DFT results

scandium(III) telluride (Sc2Te3) (Fddd, no. 70), (001)-oriented surface, slab thickness = 6.1 Å
functional: HISS
ionization potential: 5.49 eV

Rb5Co2O4 (P-1, no. 2)
functional: GAM
largest spin moment on one atom: 2.315 μB

Rh4Zn3Sb (100) (I4/mmm, no. 139), slab thickness = 6.5 Å
functional: r2SCAN meta-GGA
surface energy: 1.56 J/m²

Cd2HgSeTe2 (P3m1, no. 156), neutral missing Hg atom (VHg) (site 1 of 2), supercell of 36 atoms
functional: TM
remark: doubtful
net spin moment of the cell: 0.274 μB
largest spin moment on one atom: 0.042 μB